DD-PBE0 on HSE06 geometries run on corundum (alumina), Cl_O–Cl_O complex, charge +1, spin 1/2, about C1 symmetry, nucleus: O with 4 Al at 1.87 to 1.97 Å, 2.61 Å from the atom with the most spin (remark: this charge is never the stable one) finished: isotropic ¹⁷O hyperfine coupling a = -122 MHz, axial ¹⁷O hyperfine coupling b (A∥ = a + 2b) = -12.2 MHz, quadrupole coupling eQVzz/h of ¹⁷O = 2.23 MHz, net spin on the atom (in its Voronoi cell) = 0.097 electrons
HSE06 hybrid DFT run on As substituting for In near the interface of HfO2 with In-terminated InAs(001), 6.7 Å into the InAs from interface 2, the lower cation-terminated (001) face of InAs against HfO2, at a site bonded to 4 As (remark: one site in one model; one charge is only metastable; this method missed its lab check) finished: transition level above valence band of InAs (+2/+1) = 0.31 eV, transition level below conduction band of InAs (+2/+1) = -0.07 eV, transition level above valence band of amorphous HfO2 (+2/+1) = 2.39 eV, transition level below conduction band of amorphous HfO2 (+2/+1) = 3.16 eV, transition level above valence band of InAs (+1/0) = 0.57 eV, transition level below conduction band of InAs (+1/0) = -0.33 eV
r²SCAN with a full core hole run on amorphous oxide with a metal composition of In:Ga:Zn = 5:1:3, O atom (neighbours Zn at 1.89 Å (which has 4 O), Zn at 2.01 Å (4 O), Zn at 2.02 Å (4 O), In at 2.31 Å (5 O); 3.3 Å from the defect) at an O vacancy (charge +2; the missing O was bonded to 2 In and 2 Zn; nearest metals In at 2.1 Å, Zn at 2.4 Å, In at 2.5 Å, Zn at 2.7 Å and Zn at 2.9 Å), spectrum broadened by 1 eV, photon energies calibrated using the experimental ZnO peak (remark: such values missed their lab check; a learned potential made the glass; includes a lasting rearrangement of the glass) finished: onset of the O K-edge absorption (where the cross-section reaches 0.25 Mb) = 531.68 eV, centroid of the O K-edge absorption (over 528 to 548 eV) = 538.58 eV, peak energy of the O K-edge absorption (1st of 3 peaks) = 533.7 eV, peak energy of the O K-edge absorption (2nd of 3 peaks) = 536.9 eV, peak energy of the O K-edge absorption (3rd of 3 peaks) = 541.6 eV
transition-state theory on r²SCAN+rVV10 with PBEsol's prefactor run on Cl adatom on Rh(110) (remark: this method missed its lab check on barriers; the slab's magnetism may be an artefact) finished: rate per path of hopping in the easiest direction (25 °C) = 6.2e+08 s⁻¹, rate per path of hopping in the easiest direction (100 °C) = 3.8e+09 s⁻¹, rate per path of hopping in the easiest direction (250 °C) = 3.1e+10 s⁻¹, rate per path of hopping in the easiest direction (400 °C) = 9.8e+10 s⁻¹
rev-vdW-DF2 on r²SCAN+rVV10 geometries run on GeS2 in non-crystalline form, one N2 molecule, at the bottleneck of one simulation cell, centered 2.5 Å from the nearest atom of the unperturbed glass, shortest guest–host contact N···S 2.93 Å (remark: not checked against measurements; a learned potential made the glass) finished: barrier to permeation (highest point of the easiest path through the glass, relative to the free gas) = 0.49 eV, barrier to diffusion (highest point of the easiest path through the glass, relative to the lowest site) = 0.78 eV
HSE06 hybrid DFT run on hafnium oxide (Pca2_1), F_O–N_O complex, charge -1, spin 1/2, on the O site with 3 Hf at a mean 2.10 Å and the O site with 4 Hf at a mean 2.18 Å, about C1 symmetry, nucleus: Hf with 6 O at 2.07 to 2.42 Å and 1 F at 2.15 Å, with the most spin (remark: this charge is never the stable one; the electron may be partly the host's own) finished: net spin on the atom (in its Voronoi cell) = 0.268 electrons, net s spin on the atom (in its PAW sphere) = 0.002 electrons, net p spin on the atom (in its PAW sphere) = 0.003 electrons, net d spin on the atom (in its PAW sphere) = 0.236 electrons
rev-vdW-DF2 run on Mg in place of one Si atom in the top plane of the Si/Ti-terminated Ti5Si3(0001) surface, Mg relaxes off the site (remark: this method missed its lab check on pure metals; not fully relaxed; reference state: run without spin, though it may be magnetic) finished: segregation energy (from the like site 5.1 Å deep, negative if this site is favored) = -1.70 eV
r2SCAN meta-GGA run on Pd segregant at the Ta-terminated Mo(110)/WC-type TaN(0001) coincidence interface, solute on the most compressed Mo site, one per 1.05 nm², 15:14 cell match, 0.4° rotation, TaN strain 1.4% and -0.7% (remark: not checked against measurements; an idealized interface, with no sites tried inside the TaN) finished: segregation energy from a substitutional site in bulk Mo (negative if bound) = 0.18 eV
HSE06-D3(BJ)//r²SCAN+rVV10 run on (100)-oriented β-ZrF4 surface, ligand transfer F* + TiCl4 → Cl* + TiFCl3, which hands Cl to a top Zr atom (originally bonded to 6 F; already with 2 Cl in place of as many F), A = 1.54 nm² per surface cell (remark: r2SCAN+rVV10 missed its lab check on barriers; a higher saddle may lie on the way; other bonds change too; the barrier may be largely the molecule's release from another site; the saddle may be that of another motion) finished: activation barrier (from the adsorbed state) = 0.39 eV, transition-state energy (relative to the separated reactants) = -0.38 eV, reverse barrier (from an intermediate) = 0.63 eV, overall barrier (largest rise from any state to a later one, desorption included) = 1.15 eV
LAK on r²SCAN geometries run on amorphous ternary oxide containing indium and zinc in a mole ratio of 2 to 1, O atom (bonded to 3 In and 1 Zn; to 1 In and 2 Zn without the defect; 2.65 Å from the defect) at interstitial H (charge -1; as H on metal; nearest metals Zn at 1.7 Å, In at 1.9 Å, Zn at 2.8 Å, Zn at 3.0 Å and Zn at 3.4 Å) (remark: such values missed their lab check; a learned potential made the glass; usually not the lowest form at this charge; includes a lasting rearrangement of the glass) finished: quadrupole coupling C_Q of ¹⁷O = -2.01 MHz
HSE06 ΔSCF on r²SCAN+rVV10 geometries run on OH-terminated m-ZrO2(001) (7.5 bridging OH nm⁻²), C atom (in C6H18HfN3; bonded to 3 H and N; one of 6 alike) of the adsorbed product of the step O-H* + Hf(NMe2)4 → O-Hf(NMe2)3* + HNMe2, adsorbate coverage of 0.93 per nm² (remark: its lab check passed, but had no case like this; the product may have lower forms) finished: core-level C 1s binding energy (from the vacuum level of the adsorbate-free surface, calibrated to one measured line) = 290.35 eV
RPBE ΔSCF on r²SCAN+rVV10 geometries run on adsorbate-free Al (111) facet, C atom (bonded to 3 H and C; one of 4 alike) of intact adsorbed Si(OEt)4, adsorbate coverage of 0.91 per nm² (remark: its lab check passed, but had no case like this; the hole is probably overscreened in this small cell; a charge-transfer final state, so the main line may lie higher) finished: core-level C 1s binding energy (from the Fermi level, calibrated to one measured line) = 286.31 eV
DFT (PBEsol) run on amorphous SiO2 with 4.1 OH per nm², band of the antisymmetric deformation of CH3 bonded to C (3 modes per cell) at the reacting site before the step O-H* + (O)2Hf(NEtMe)2* → (O)3Hf(NEtMe)* + HNEtMe (earlier: Hf(NEtMe)4 binds at O-H and loses NEtMe as HNEtMe, then the grafted group loses NEtMe as HNEtMe to another O-H), 1.5 nm² cell (remark: such values missed their lab check in r2SCAN+rVV10; one small patch, and a learned potential made the glass) finished: harmonic wavenumber (intensity-weighted mean) = 1418 cm-1
r2SCAN meta-GGA run on an O vacancy with added H and F near the interface of monoclinic HfO2(001) on amorphous SiO2, 0.7 Å into the monoclinic HfO2 from interface 1 (remark: one site in one model; this method missed its lab check) finished: O-H bond length (charge state +2) = 0.962 Å, harmonic O-H stretch wavenumber (charge state +2) = 3810 cm-1, anharmonic O-H stretch wavenumber (charge state +2) = 3643 cm-1, harmonic O-D stretch wavenumber (charge state +2) = 2774 cm-1, anharmonic O-D stretch wavenumber (charge state +2) = 2684 cm-1
RPBE//r²SCAN+rVV10 run on fivefold site on the (01-12) surface of FeF3, reaction FeCl3* → Fe vacancy + FeCl3(g) at a top Fe atom (originally bonded to 5 F), A = 1.33 nm² per surface cell (remark: not checked against measurements; a state may be metastable) finished: desorption energy of the etch product = 0.63 eV
r²SCAN+rVV10 run on tetragonal P4mm BaTiO3 (001) grown on a SrO-terminated SrRuO3(001) bottom electrode and capped with a Pt(001) top electrode, in short circuit, 17-cation-plane film with TiO2 terminations, cubic-perovskite SrRuO3 and fcc Pt matched to the film in-plane lattice, sharp interfaces, single domain, P pointing toward the bottom interface (remark: not checked against measurements; a band edge is near the Fermi level in r2SCAN+rVV10, so carriers may spill into the film) finished: out-of-plane zero-field polarization of the structure in the film's middle = 32.6 μC/cm²
PBE0-D3(BJ)//ωB97X-D3(BJ) run on homogeneous gas reaction SiCl(CH3)3 + GeH2 → CH3Si(CH3)2GeH2Cl (bond insertion) finished: reaction enthalpy at 298 K = -149.9 kJ/mol
ωB97X-D3(BJ) run on gas-phase reaction WCl6 + HBr → WBrCl5 + HCl finished: reaction entropy at 298 K and 1 bar = 13.3 J/(mol K), zero-point contribution to the reaction enthalpy = 0.4 kJ/mol
HSE06 on r²SCAN geometries run on amorphous ternary oxide containing indium and zinc in a mole ratio of 1 to 2, O atom (bonded to 2 In and 2 Zn; 3.50 Å from the defect) at interstitial H (charge -1; as a hydroxyl; nearest metals Zn at 2.3 Å, Zn at 2.4 Å, In at 2.8 Å, Zn at 3.0 Å and In at 3.0 Å) (remark: such values missed their lab check; a learned potential made the glass; it may ionize in a larger cell; metals trap two of the electrons, and in HSE06 such forms are almost never as stable as charge +1; the sign means little, as η is near 1) finished: quadrupole coupling C_Q of ¹⁷O = 2.41 MHz
HSE06 hybrid DFT run on C on N's site with added H near the interface of Al2O3 on GaN(0001), in the GaN, 6.1 Å away from interface 2 with Al2O3, nitrogen face (000-1) (remark: one site in one model; the passivant doesn't stay bonded at the defect) finished: net spin moment (charge state +1) = 1 μB, largest Hirshfeld spin of one atom, on C (charge state +1) = 0.43 μB
DFT (PBEsol) run on Si3N4 (amorphous, surface NH2: 4.3 nm⁻², surface NH: 4.3 nm⁻²), band of the symmetric N-H stretch of hydrogen-bonded NH2 bonded to Si (one mode per cell) at the reacting site before the step N-H* + Hf(NMe2)4 → N-Hf(NMe2)3* + HNMe2, A_cell = 1.2 nm² (remark: not checked against measurements; one small patch, and a learned potential made the glass) finished: infrared intensity (per cell, field normal to the surface) = 2.0 km/mol
r²SCAN+rVV10 run on hydrogenated amorphous carbon (a-C:H) with 36% H (modelled as C96H54), reaction C-C + HBr → C-Br + H-C of one molecule with one C-C bond, at one 1.58 Å bond picked for a low transition state, with the attacked C bonded to 1 H and 2 C, and the leaving C to 4 C at angles of 91°, 113° and 133° to the bond (remark: not checked against measurements; the glass is a bond-switching model) finished: energy of the molecule beside the bond before it reacts (relative to the free gas and the empty glass) = -0.53 eV
RPBE//rev-vdW-DF2 run on SiH3Cl adsorbed on I-precovered (5.2 nm⁻²) Si-terminated NbSi2(10-12), lateral cell area: 1.53 nm² (remark: the same calculation in rev-vdW-DF2 missed its lab check on clean surfaces; an adsorbed state may be short-lived; it binds differently on the clean surface) finished: change in adsorption energy from the clean surface (positive if weaker) = 0.50 eV
DFT (PBEsol) run on Fe at the coincidence interface of Cu(111) with bcc Ta(110), 0.78 nm² of interface per solute atom, supercell with 14:10 surface cells, rotation angle 10.2°, in-plane strains in Ta of 3.1% and -2.7% (remark: the same calculation in r2SCAN missed its lab check; an idealized interface, with no sites tried inside the Ta; the conductor would break within itself first) finished: Rice-Wang change in the work of separation per solute atom (negative if embrittling) (solute on the Ta fracture surface) = 0.33 eV
transition-state theory on PBEsol run on single Ta atom adsorbed at an A-type, square-microfaceted step of Hf(0001) (remark: the same calculation in r2SCAN+rVV10 missed its lab check on barriers; functionals disagree on its spin) finished: rate per path of hopping along the step's foot (25 °C) = 0.012 s⁻¹, rate per path of hopping along the step's foot (100 °C) = 9.3 s⁻¹, rate per path of hopping along the step's foot (250 °C) = 18000 s⁻¹, rate per path of hopping along the step's foot (400 °C) = 1.2e+06 s⁻¹
TASK run on In on Hf's site near the interface of amorphous HfO2 on amorphous InGa3Zn2O8, 2.2 Å into the amorphous HfO2 from interface 2, at a site bonded to 6 O (remark: one site in one model; involves a charge at which the stack's own anions bond to each other; the same calculation in HSE06 missed its lab check) finished: effective correlation energy U (charge 0) = -0.25 eV
r²SCAN ΔSCF on HSE06 geometries run on SiO2 on Si(110), Si atom (bonded to 4 Si at 2.37 to 2.54 Å; 1.4 Å from the defect's centre; 0.3 Å into the Si from the interface) at an O vacancy (charge 0; 0.9 Å into the amorphous SiO2 from the interface) in a stack (remark: atoms' shifts narrowly missed their lab check; one small model of the interface; the frozen core made Si's shifts 12% too large in test molecules) finished: core-level Si 2p binding-energy shift (relative to the mean line inside the Si without the defect) = 0.36 eV
r²SCAN+rVV10 run on TeO2 in non-crystalline form, reaction Te-O + H2O → Te-OH + H-O of one molecule with one Te-O bond, one site chosen for a low-lying TS, d(Te–O) = 2.13 Å, ∠Te–O–Te = 112°, 4 O on the attacked Te, 2 Te on the leaving O (remark: a learned potential made the glass) finished: theoretical gap of the cell at Γ (before the molecule comes) = 3.04 eV, theoretical gap of the cell at Γ (with the molecule beside it, before it reacts) = 2.98 eV, theoretical gap of the cell at Γ (in the product) = 2.85 eV
rev-vdW-DF2 run on bare Ni(111), ordered monolayer of the alcohol C10H5F17O (R-OH → RO* + ½ H2, R = 1H,1H,2H,2H-perfluorodecyl), 3.21 molecules per nm², 1 per cell (remark: this kind of calculation missed its lab check; such changes were mostly too negative) finished: change in work function on coating = -0.54 eV
LAK with a full core hole on r²SCAN geometries run on amorphous oxide with a metal composition of In:Ga:Zn = 3:2:1, O atom (neighbours Ga at 1.85 Å (which has 5 O), In at 2.16 Å (6 O), In at 2.23 Å (6 O)), quenched structure 3, no defects, broadening of 1 eV, energy axis shifted so the ZnO peak matches experiment (remark: such values missed their lab check; a learned potential made the glass) finished: onset of the O K-edge absorption (where the cross-section reaches 0.25 Mb) = 531.51 eV, centroid of the O K-edge absorption (over 528 to 548 eV) = 538.33 eV, peak energy of the O K-edge absorption (1st of 5 peaks) = 532.7 eV, peak energy of the O K-edge absorption (2nd of 5 peaks) = 534.7 eV, peak energy of the O K-edge absorption (3rd of 5 peaks) = 536.4 eV, peak energy of the O K-edge absorption (4th of 5 peaks) = 539.7 eV
r²SCAN molecular dynamics run on surface-fluorinated bixbyite In2O3(111), 3.4 bridging F nm⁻², recoil ejection of InF from the surface, InF (bridging ligands included) given a 12.94 eV kick normal to and out of the surface, 3 In-O, 2 In-F and 2 F-In bonds to the surface, In lying 1.50 Å below the top atom, 1.78 nm² lateral cell, 0 K, one MD run, desorbing fragment = kicked atoms with retained ligands, minus any that broke loose finished: rise of the departing fragment (at 139.3 fs) = 3.53 Å, rise of the departing fragment (at 178.28 fs) = 4.03 Å, rise of the departing fragment (at 226.28 fs) = 4.51 Å, rise of the departing fragment (at 289.28 fs) = 5.01 Å
r2SCAN meta-GGA run on C54 TiSi2(001)/N-terminated TiN(111) coincidence interface containing interstitial F, most stable interstitial site, one solute atom per 1.38 nm², matched at 7:19 surface cells, rotated by 4.2°, TiN strained by -3.1% and -3.6%, with a the shortest axis and c the longest (remark: not checked against measurements; an idealized interface, with no sites tried inside the TiN) finished: segregation energy from an interstitial site in bulk TiSi2 (negative if bound) = -2.79 eV